DFT results

HSE06 gives scheelite-type potassium tetraoxotechnetate(VII) a calculated electronic band gap of 4.79 eV. PBEsol gives yttrium ruthenate [Fd$\bar{3}$m, #227] (-3% (001) biaxial strain, out-of-plane dimension fixed) a calculated electronic band gap of 0.00 eV. r2SCAN gives Ba10N4SeS3 [P1] a calculated electronic band gap of 0.95 eV. PBEsol gives RbLiSe [P4/nmm, #129] (+1.2% uniaxial deformation along [100]) a calculated electronic band gap of 2.36 eV. As measured, unstrained NbTe4 (P4/mcc) has a band gap of 0 eV (metallic, no gap). HSE06 gives NbTe4 [P4/mcc] (+2.25% uniaxial strain along [001]) a calculated electronic band gap of 0.00 eV. MS-PBEl gives La$_2$GaAl$_2$Sn [Ama2, #40] a calculated electronic band gap of 0.00 eV. r2SCAN gives Sr$_2$Ni$_2$SnSi$_3$ [Cm, #8] (-0.75% uniaxial deformation along [100]) a calculated electronic band gap of 0.00 eV. HSEsol predicts that CrAs2Se6 [R3] (+0.8% biaxial strain in the (0001) plane) has a calculated electronic band gap of 0.00 eV. HSE06+D3 gives C$_{18}$H$_{15}$NO$_2$ [P2$_1$, #4] (1.5 GPa) a calculated electronic band gap of 4.34 eV. HISS predicts that La$_4$GeSi$_3$ [Pmm2, #25] (under biaxial strain of +0.75% in the (001) plane) has a calculated electronic band gap of 0.00 eV. PBEsol+SOC predicts that KZnCl$_3$ [Pm$\bar{3}$m, #221] has a calculated electronic band gap of 1.44 eV. vdW-DF2 predicts that MnPt2Al [Cmmm] (remark: not the ground state) has a calculated electronic band gap of 0.00 eV. LDA gives BiSbTe$_3$ [R3m, #160] a calculated electronic band gap of 0.18 eV. HSE06 predicts that USbSe [P4/nmm, #129] has a calculated electronic band gap of 0.00 eV. HSE06 predicts that Nb$_2$Sn$_3$Ge [Fdd2, #43] (+2.4% uniaxial deformation along [001]) has a calculated electronic band gap of 0.00 eV. r²SCAN0 gives AgYS$_2$O$_8$ [C2/m, #12] (lattice parameters set to AgInS$_2$O$_8$ values) a calculated electronic band gap of 6.57 eV. HSE06 gives In$_4$SbAs$_3$Ge$_4$S$_4$ [R3m, #160] (lattice parameters set to In$_4$SbAs$_3$Sn$_4$S$_4$ values) a calculated electronic band gap of 0.00 eV. HSE06 gives HfTaSi2C4 [P3m1] a calculated electronic band gap of 0.00 eV. r²SCAN0 predicts that Sn$_3$SeTe$_2$ [C2/c, #15] has a calculated electronic band gap of 0.42 eV. HSE06 gives Cd2ZnSe2Te [P3m1] a calculated electronic band gap of 1.47 eV. HSE06 gives dibromogermane [C2/m, #12] a calculated electronic band gap of 3.13 eV. TPSS gives Nb$_2$MoRu [P4/mmm, #123] a calculated electronic band gap of 0.00 eV. LAK predicts that FrAgCu$_2$S$_2$ [C2/c, #15] (ordered variant in P$\bar{1}$) has a calculated electronic band gap of 2.03 eV. HSE06 predicts that InMnGaCl6 [P312] (spins alternating (10-10) planes) has a calculated electronic band gap of 2.96 eV. HISS predicts that MoReGaC [P$\bar{3}$m1, #164] (lattice parameters set to MoMnGaC values) has a calculated electronic band gap of 0.00 eV. DSH predicts that BaSrPb4O6 [Amm2] (on the lattice of BaSrSn4O6) has a calculated electronic band gap of 2.32 eV. HSE06+D3(BJ) predicts that C$_4$H$_{16}$Cl$_6$N$_2$Pt [Immm, #71] (-0.8% uniaxial deformation along [100]) has a calculated electronic band gap of 3.57 eV. TASK gives Ti$_3$Co$_5$Al$_4$ [Pmm2, #25] (under biaxial strain of +3% in the (010) plane) (remark: doubtful) a calculated electronic band gap of 0.00 eV. HSE06 gives HfC$_{12}$ [Fm$\bar{3}$m, #225] (lattice parameters set to HfB$_{12}$ values) a calculated electronic band gap of 0.00 eV. HSE06 gives In$_2$AlAs$_3$ [Cmcm, #63] (lattice parameters set to In$_2$AlSb$_3$ values) a calculated electronic band gap of 0.00 eV. HSE06 gives BaAl2Fe2O7 [P63/m] (at 4.5 GPa) a calculated electronic band gap of 3.29 eV. revPBE0 gives LaGeTaO6 [P42nm] a calculated electronic band gap of 5.09 eV.